Simulation summary

CaCu5-type lanthanum pentanickel [P6/mmm], P = 8 GPa by vdW-DF (remark: doubtful: the smearing may have much effect on the result) -> electron spin polarization in an energy window around E_F -12.60 %, largest on-site spin moment 0.188 μB
antiperovskite Cr3GaN, ε_[111] = +3%, uniaxial by PBEsol -> volume 11 A^3/atom
ZrTi2TaVN5 [Imm2], ε_[001] = -3%, uniaxial by r²SCAN -> D(E) averaged from about 0.2 eV below to about 0.2 eV above E_F 0.423 states/eV per atom, electron spin polarization in an energy window around E_F 11.00 %, largest on-site spin moment 1.823 μB
YNbCS [R3m] by PBEsol -> volume 15 A^3/atom
SnGeTe4 [Cmc2_1], under biaxial strain of -0.75% in the (010) plane by rev-vdW-DF2 -> first-shell Sn bond distance (max.) 3.072 Å
scandium aluminate [C2/m], under biaxial strain of +0.8% in the (001) plane by PBEsol -> ε(0) 12
AlPb2NbO6 [Pmm2] by MACE-MPA-0 (machine-learned potential) -> volume 13 A^3/atom
ZrTiGe2Si2 [C2], under biaxial strain of +3% in the (001) plane by PET-OMat-S (machine-learned potential) -> E_strain 19.75 meV per atom, mean biaxial stress (tension positive) 6.040 GPa